Calculated properties

When a stack of amorphous HfO2 and amorphous SiO2 between TiN(001) electrodes with 1.7 more O per nm² (interface 1 (with the amorphous HfO2)) is calculated with DFT-r2SCAN (remark: one small model of the interface; the same calculation in HSE06 failed its lab check on electron barriers), the hole barrier from the Fermi level to the oxide's VBM is 3.34 eV.
When a stack of monoclinic HfO2(010) between Pt(111) electrodes (interface 1) is calculated with DFT-r2SCAN (remark: one small model of the interface; the same calculation in HSE06 failed its lab check on electron barriers), the hole barrier from the Fermi level to the oxide's VBM is 2.32 eV.
When a stack of orthorhombic Hf0.5Zr0.5O2 between TiN(111) electrodes with 5.6 more O per nm² (interface 1) is calculated with LAK (remark: one small model of the interface; the same calculation in HSE06 failed its lab check on electron barriers), the hole barrier from the Fermi level to the oxide's VBM is 4.46 eV.
When a stack of amorphous Al2O3 between TiN(001) electrodes (interface 2) is calculated with DFT-r2SCAN (remark: one small model of the interface; the same calculation in HSE06 failed its lab check on electron barriers), the hole barrier from the Fermi level to the oxide's VBM is 3.60 eV.
We ran LAK on a TiN(001)/a-HfO$_{2}$/TiN(001) stack with 5.2 × 10¹⁴ cm⁻² of additional O (interface ID: 1) (remark: one small model of the interface; the same calculation in HSE06 failed its lab check on electron barriers) and found that its hole barrier from the Fermi level to the oxide's VBM is 2.15 eV.
We ran DFT-HSE06 on a stack of monoclinic HfO2(010) between Mo(110) electrodes with 5.6 more O per nm² (interface ID: 2) (remark: one small model of the interface; this method failed its lab check on electron barriers) and found that its hole barrier from the Fermi level to the oxide's VBM is 4.08 eV.
When a stack of monoclinic ZrO2(010) between TiN(001) electrodes with 5.5 more O per nm² (interface ID: 2) is calculated with DFT-PBEsol (remark: one small model of the interface; the same calculation in HSE06 failed its lab check on electron barriers), the hole barrier from the Fermi level to the oxide's VBM is 2.29 eV.
When a stack of amorphous HfO2 between TaN(001) electrodes with 4.8 more O per nm² (interface 1) is calculated with DFT-HSE06 (remark: one small model of the interface; this method failed its lab check on electron barriers), the hole barrier from the Fermi level to the oxide's VBM is 3.84 eV.